DFT results

- the aqueous conversion of [Ni(C5H7NO4)(H2O)3] (octahedral, triplet, ligand bound by 1 amine N and 2 carboxyl O) to [Ni(C5H7NO4)(H2O)4] (octahedral, triplet, ligand bound by 1 amine N and 1 carboxyl O), balanced by liquid water; ligand, in any protonation state: L-glutamate: r2SCAN-D4/SMD//B3LYP-D4 with no outer waters (remark: not checked against measurements) standard Gibbs free energy change at 25 °C 25.8 kJ/mol
- zinc oxide, H–Ag complex (H_i–Ag_Zn), charge 0, atom: Ag with 1 H at 1.96 Å, 3 O at 2.18 to 2.20 Å and 2 Zn at 2.82 Å, part of the defect: r2SCAN ΔSCF (remark: such values missed their lab check, which had only other elements) Ag 3d BE shift referenced to the silver-on-zinc defect with charge -1 1.50 eV, Ag 3d BE shift due to initial-state effects, relative to the Ag-on-Zn defect at q = -1 1.74 eV, final-state contribution to the Ag 3d core-level shift relative to Ag on the Zn site in charge state -1 -0.24 eV
- first TS on the Si-N cleavage pathway for NH2O⁻ attack on the silicon nitride model cluster Si(OH)3-N(SiH3)2 (solvent: water), 3 further explicit waters, etchant at 1 mol/L, associative path; at this point: Si-O forms: B3LYP-D4/C-PCM d(Si–N) for the bond to the leaving group 1.742 Å, magnitude of the imaginary vibrational frequency 94 1/cm, forming Si–O bond distance 2.395 Å, forming bond–leaving group bond angle 81 deg
- wurtzite AlN with 8.33% Ca and 8.33% Zr on the cation sublattice, (0001) layer biaxially strained by +3%, one Al40Ca4Zr4N48 quasirandom cell, no configurational averaging: DFT-LDA (remark: not checked against measurements) open-circuit LA velocity along c, v_L^D 8.77 km s⁻¹
- parallel bilayer of GaSe-type AlS on H-MoTe2 in AbA BccB stacking, stacking order: bottom → top, anions: uppercase, in-plane lattices: strained to match: rev-vdW-DF2 (remark: not checked against measurements) potential step (top vacuum minus bottom vacuum) 60.2 mV, rigid-layer shear mode frequency 19.0 1/cm, layer-breathing phonon frequency with the layers treated as rigid 33.4 1/cm
- perovskite NaNbO3, stress-free, space group Cc, pseudocubic axes a ≤ b ≤ c: PBEsol on r2SCAN+rVV10 geometries (remark: not checked against measurements; functionals give different space groups) average Born effective charge of O along the a axis -2.89 e, average O Born charge Z* parallel to b -2.88 e, mean Born effective charge Z*_cc of O -2.88 e
- molecule of O2 occupying an interstice in an amorphous oxide of In and Zn in the atomic ratio 1:3, site: beside a void, form at q = 0: triplet O2, metal bonds: none on the first O, Zn at 2.27 Å on the second O: DD-PBE0 (remark: a learned potential made the glass; not checked against measurements, and a related check on crystals missed; one site in one model; includes a lasting rearrangement of the glass) (0/2−) level's depth below the conduction band minimum 0.89 eV, (1−/2−) level's depth below the conduction band minimum 0.52 eV
- gaseous Mo(NtBu)2H2⁺, doublet, cation of: bis(tert-butylimido)dihydridomolybdenum: ωB97X-D3(BJ) distance from the molybdenum centre to a ligand nitrogen atom 1.725 Å, distance from the molybdenum centre to a ligand hydrogen atom 1.711 Å, H–Mo–H valence angle 131 deg, smallest H–Mo–N valence angle 105 deg, maximum H-Mo-N angle 106 deg, N–Mo–N valence angle 100 deg
- gas-phase dissociative ionization e⁻ + AlMe(OEt) → Al(OEt) + CH3⁺ + 2 e⁻: CCSD(T)//ωB97X-D3(BJ) (remark: not checked against measurements) thermodynamic energy threshold E_thr at 0 K 11.14 eV
- electron-induced heterolysis of gas-phase B(AsH3) into the B anion and the AsH3 cation: ωB97M-V//ωB97X-D3(BJ) (remark: not checked against measurements) thermodynamic energy threshold E_thr at 0 K 9.58 eV
- titanium nitride in Fm-3m, free-standing wire, 0.75 nm across and running along [110],, wire stoichiometry Ti7N7, 14 atoms in the 1D unit cell, temperature 300 K, axial current flow: r²SCAN (remark: not checked against measurements; magnetic here, unlike the bulk, perhaps spuriously) ballistic Landauer conductance 1.74 G₀, ballistic electrical conductance divided by cross-section area 0.303 ×10¹⁵ S/m², ballistic conductance per unit area relative to bulk 0.241, σ/σ_bulk (same constant τ) 0.177, majority-spin fraction of the ballistic conductance 43 %
- a-SiN:H ([H] = 20 at.%, cell composition Si44N62H26), one NO molecule, static geometry at the minimum-energy site of one simulation cell, centre 2.8 Å from the closest atom of the guest-free glass, closest contact N···H = 2.39 Å: r2SCAN+rVV10 (remark: the glass is a bond-switching model; the search can miss sites where the gas takes an electron or reacts) maximum guest harmonic frequency in the frozen-host approximation 1930 1/cm, 2nd highest harmonic eigenfrequency of the guest with the glass immobilised 180 1/cm, 3rd highest guest harmonic frequency in the frozen-host approximation 110 1/cm, 4th highest harmonic eigenfrequency of the guest with the glass immobilised 90 1/cm, 5th highest harmonic eigenfrequency of the guest with the glass immobilised 50 1/cm
- Ti at the Σ11 (113)[1-10] symmetric tilt grain boundary in fcc Cu, taking the place of copper atoms, 3.14 solute atoms per square nanometre: LAK + Landauer transport (remark: the same calculation in r2SCAN missed its lab check on pure metals' clean boundaries; may not be converged) additional specific resistance due to the solute 0.622 fΩ m², Sharvin-corrected specific resistance 0.689 fΩ m², mean electron reflection probability 43.8 %, Landauer conductance per unit area 0.6359 ×10¹⁵ S/m²
- beta-silicon nitride in P6_3/m, P replacing N (P_N), at the N site with 3 Si neighbors (average distance 1.73 Å), spin moment 0 μB in the +2 charge state and 1 μB in the +1 charge state: r²SCAN (remark: one charge is never the lowest (negative U); such values missed their lab check) Franck–Condon shift d_FC in charge state +2, from the geometry of charge state +1 1.36 eV, Huang–Rhys factor on the q = +2 potential energy surface, starting from the q = +1 structure 21, effective mode energy in charge state +2, one-dimensional +2/+1 configuration coordinate 59 meV, Franck–Condon shift d_FC in charge state +1, from the geometry of charge state +2 2.04 eV, Huang–Rhys factor on the q = +1 potential energy surface, starting from the q = +2 structure 64, effective mode energy in charge state +1, one-dimensional +2/+1 configuration coordinate 29 meV
- HNEt2 adsorbed on bare CoSi2(111), ending in a Si-Co-Si trilayer, adsorbed without dissociation, 0.91/nm²: vdW-DF2 (remark: not checked against measurements) energy of adsorption, negative when adsorption is favorable -0.83 eV
- Ge:C (Fd-3m, [C] = 6.8×10²⁰ cm⁻³, 1.56% of Ge sites), periodic charge-neutral doping, pristine r2SCAN lattice constants, SOC not included, using the L-valley conduction band edge: HSE06 on r2SCAN geometries (remark: not checked against measurements; the band edge that is followed isn't the host's outermost in this method) computed E_C − E_V of the undoped host 0.734 eV